formula & symmetry & system & theory & remark & result \\
\hline
Al3Hf & I4/mmm & free-standing 1.88 nm thick (101) film, D022 structure, 21 atomic layers, both faces Al-terminated and cut 0.90 Å above the next Al layer & PBEsol on rescaled r²SCAN geometries & this method missed its lab check on elements' work functions; partly reconstructed from the ideal cut & Φ 4.16 eV \\
F/Ag(111) with 20.8 F atoms nm⁻² adsorbed on the originally clean surface & - & 0.86 nm² cell & RPBE//r²SCAN+rVV10 & a rebuilt layer, which a real surface needn't reach; r2SCAN+rVV10 missed its lab check on level shifts & electron work function 6.68 eV; work function shift with respect to the unmodified surface 2.42 eV \\
titanium disilicide (TiSi$_{2}$) & Fddd, #70 & freestanding 2.98 nm thick membrane with (001) surface orientation, made, with a the shortest axis and c the longest, 14 atomic layers, with 5.1 N atoms/nm² adsorbed in an ordered layer on the top face & RPBE on rescaled r²SCAN geometries & this method missed its lab check on elements' work functions & average work function of the top and bottom surfaces 3.89 eV \\
adlayer of atomic F on Al/Cu-terminated η2-CuAl(001) (axes b < c < a) & - & 1.23 nm² cell & rev-vdW-DF2 & the surface itself rearranges; at best metastable in rev-vdW-DF2; may be far too high, as forms that rebuild the surface were set aside & surface work function at 10.6 adsorbates/nm² 5.62 eV; average Bader charge per adsorbate at a coverage of 10.6 nm⁻² -0.90 e; surface work function at 13.0 adsorbates/nm² 5.89 eV; average Bader charge per adsorbate at a coverage of 13.0 nm⁻² -0.89 e \\